Task: estimate the r2SCAN meta-GGA result for Th2Li2CAs2 in R-3m.
Answer: net spin moment 0.00 Bohr magnetons per atom

Task: estimate the r2SCAN meta-GGA result for TaON (tantalum oxide nitride) in Pca21.
Answer: theoretical density 11.23 g cm⁻³, energy above the convex hull of competing phases 60 meV/atom and cohesive energy (E_coh) 7.31 eV/atom

Task: estimate the r2SCAN meta-GGA result for Li2Pt3Cu in P63/mmc.
Answer: computed VBM–CBM gap 0.00 eV

Task: estimate the r2SCAN meta-GGA result for Au4NdSb12 in Im-3.
Answer: rigidity modulus 9 GPa and elastic modulus 25 GPa